r2SCAN+D3(BJ) gives SnY2C (R-3m, rhombohedral) a density of electronic states g(E) within roughly 0.2 eV on either side of the Fermi level of 0.272 states/eV per atom and a ⟨v_F⟩ of 6.713 10⁵ m/s.

HSE12s predicts that an Al3Ga2Zr(001) slab (C2/c, monoclinic) (3.9 Å film) (remark: doubtful: it includes the strain energy of another functional's geometry) has a surface energy of 1.07 J/m2.

vdW-DF2 predicts that ordered PbZn0.5Hg0.5Te2 (P2/m, monoclinic) has a density of electronic states g(E) within roughly 0.4 eV on either side of the Fermi level of 0.275 states/eV per atom.

HSE06 predicts that a neutral As-on-S antisite (site 1 of 2) in Y8As3PS4 (R-3m) (32-atom cell) has a density of electronic states g(E) within roughly 0.4 eV on either side of the Fermi level of 0.261 states/eV per atom.